DFT results

Crystal  Symmetry  Case  Theory  Remark  ΔEf [eV per atom]  expt.
tetragonal VCoSi2  P4/nmm  -  DFT-LDA  doubtful: it includes the strain energy of another functional's geometry  -0.52  -
hexagonal NbMoC2  P6_3/mmc  -  RPA@r2SCAN  -  -0.07  -
AlB2-type TiB2  P6/mmm  -  RPA@r2SCAN  -  -1.05  formation enthalpy -328 kJ/mol, or -1.13 eV/atom (298 K, calorimetry)
monoclinic PdPtB  P2/m  2 + 2 superlattice  r²SCAN  -  -0.29  -
cubic LiNbFePb  F-43m  -  GGA-PBEsol  -  0.02  -
Co2Al2Ga  P-3m1  -  r²SCAN  -  -0.32  -
CsCl-type RuAl  -  -  RPA@r2SCAN  -  -0.65  formation enthalpy -120 kJ/mol
trigonal Ir2TeSeF2  P3m1  1 + 1 superlattice  r²SCAN  doubtful: it includes the strain energy of another functional's geometry  -0.80  -